Calculations on Zr3In2Al (P4/mmm) with DFT (PBEsol) yield a C33 of 153.9 GPa, a C44 of 87.31 GPa, an orientationally averaged unscreened plasma frequency of 4.628 eV, an ωp (basal plane) of 5.265 eV, a c-axis Drude plasma frequency of 2.966 eV and a ρ0λ averaged over transport directions of 11.71 10⁻¹⁶ Ω m². With DFT (PBEsol), we obtain for Au8OF6 (R-3) a C33 of 107.8 GPa, a C44 of 6.25 GPa, a Voigt-Reuss-Hill Poisson ratio ν_VRH of 0.461, a longitudinal sound speed in the polycrystalline material of 2.973 km s⁻¹, a shear sound speed (polycrystalline) of 0.803 km s⁻¹ and a θD from elastic constants of 110.1 K. Calculations on B2AsSb (P-4m2) with r2SCAN meta-GGA yield a C33 of 240.0 GPa, a C44 of 125.5 GPa, a Voigt-Reuss-Hill Poisson ratio ν_VRH of 0.152, a Vickers hardness predicted by an empirical model of 16.35 GPa, a longitudinal sound speed in the polycrystalline material of 6.800 km s⁻¹ and a shear sound speed (polycrystalline) of 4.356 km s⁻¹. With DFT (PBEsol), we obtain for La2GaAl2Ge (P-6m2) a C33 of 99.67 GPa, a C44 of 64.78 GPa, an orientationally averaged unscreened plasma frequency of 3.569 eV, an ωp (basal plane) of 3.778 eV, a c-axis Drude plasma frequency of 3.108 eV and a ρ0λ averaged over transport directions of 20.38 10⁻¹⁶ Ω m². With DFT (PBEsol), we obtain for Pt3Pd3GeSi2 (P-62m) a C33 of 223.9 GPa, a C44 of 92.41 GPa, a Voigt-Reuss-Hill Poisson ratio ν_VRH of 0.388, a longitudinal sound speed in the polycrystalline material of 4.609 km s⁻¹, a shear sound speed (polycrystalline) of 1.971 km s⁻¹ and a θD from elastic constants of 271.7 K. Calculations on Mg2Zr2Hg (I4/mmm) with HSE12 yield a C33 of 82.81 GPa, a C44 of 66.87 GPa and a Voigt-Reuss-Hill Poisson ratio ν_VRH of 0.321. With DFT (PBEsol), we obtain for HfNb2Mo5 (I4/mmm) a C33 of 401.3 GPa, a C44 of 70.76 GPa, a Voigt-Reuss-Hill Poisson ratio ν_VRH of 0.327, a longitudinal sound speed in the polycrystalline material of 5.706 km s⁻¹, a shear sound speed (polycrystalline) of 2.894 km s⁻¹ and a θD from elastic constants of 380.9 K. Calculations on Zr5NbN6 (P-6m2) with DFT (PBEsol) yield a C33 of 556.3 GPa, a C44 of 133.5 GPa, a Voigt-Reuss-Hill Poisson ratio ν_VRH of 0.253, a longitudinal sound speed in the polycrystalline material of 8.056 km s⁻¹, a shear sound speed (polycrystalline) of 4.636 km s⁻¹ and a θD from elastic constants of 678.3 K.